We ran r2SCAN on osmium beryllium germanide (OsBeGe) (I4mm, No. 107) and found that its magnetic moment per atom is 0.0 Bohr magnetons per atom.

When Ge2SiO6 (P4_2/mnm, No. 136) (temperature: 300) is calculated with Boltzmann equation in r²SCAN, the mean phonon thermal conductivity at room temperature calculated with the r2SCAN functional is 36.4 W/m·K, the lowest principal lattice thermal conductivity at room temperature from the phonon Boltzmann equation with r2SCAN force constants is 33.45 W/m·K, the max/min LTC anisotropy at room temperature (DFT-r2SCAN + BTE) is 1.27, the mean relative spectral width of the phonon modes at room temperature from Boltzmann transport theory at the r²SCAN level is 0.74 % and the fractional contribution of intermode tunnelling to κph at room temperature from the phonon Boltzmann equation in r2SCAN is 1.36 %.

We ran r²SCAN+U on NiGe2O5 (R3, No. 146) and found that its formation energy is -1.7 eV/atom.

When the (111) surface of PtHg (P4/mmm) is calculated with PBEsol, the work function Φ is 4.6 eV.

When the Sc-Rh-Al compound Sc3Rh4Al (R-3m, No. 166) is calculated with isotropic Eliashberg theory in r²SCAN, the r2SCAN superconducting transition temperature from isotropic Eliashberg theory including any spin-orbit correction is 0.0 K.

We ran r2SCAN on the Pr-Th-Os-Tl compound Pr22ThOs7Tl4 (Cmc2_1, No. 36) (remark: 4f moments left out) and found that its magnetic moment per atom is 0.0 Bohr magnetons per atom.

When the (310) surface of ordered CdIn3SnAs0.5P4.5 (C2, No. 5) is calculated with r²SCAN+rVV10, the E_surf is 0.9 J m-2.

When ordered Tc4Ge0.5Si0.5 (Amm2, No. 38) is calculated with r2SCAN, the atomic volume is 14 Å³ per atom.